When a neutral vacancy on the Ag sublattice (V_Ag) (site 4 of 5) in Ag5Cu4 (No. 107) (cell size N_atoms = 36) is calculated with DFT-LDA, the density of states within about 0.4 eV of the Fermi level is 0.292 states/eV per atom.
When a neutral vacancy on the Ga sublattice (V_Ga) in GaNbPt6 (No. 123) (cell size N_atoms = 32) is calculated with HSE06 hybrid DFT, the density of states within about 0.4 eV of the Fermi level is 0.372 states/eV per atom.
When a neutral native Au interstitial (Au_i) in AuCa2Si3Zn4 (No. 115) (cell size N_atoms = 30) is calculated with r2SCAN meta-GGA, the density of states within about 0.4 eV of the Fermi level is 0.212 states/eV per atom.
When a neutral Lu vacancy (3-fold site) in Lu5Rh3 (P63/mcm) (32-atom cell) is calculated with HSE06 hybrid DFT, the density of states within about 0.4 eV of the Fermi level is 0.493 states/eV per atom.
We ran r2SCAN meta-GGA on a neutral N vacancy (site 4 of 4) in Ta3Nb2CN4 (P3m1) (40-atom cell) and found that its density of states within about 0.4 eV of the Fermi level is 0.250 states/eV per atom.
When Co4FeTa (No. 216) is calculated with HISS, the density of states within about 0.4 eV of the Fermi level is 0.312 states/eV per atom, the spin polarisation near the Fermi level is -2.77 % and the largest spin moment on one atom is 3.338 μB.
We ran HISS on a neutral Te-on-Ag antisite (site 1 of 3) in Ag5BiTe6 (C2/m) (36-atom cell) and found that its density of states within about 0.4 eV of the Fermi level is 0.450 states/eV per atom.
When Zn incorporated on the Cu sublattice (Zn_Cu) (next to 8 Cu) in β1-AlCu3 (doped with 8.33% zinc) is calculated with r2SCAN meta-GGA (remark: doubtful), the density of states within about 0.4 eV of the Fermi level is 0.291 states/eV per atom.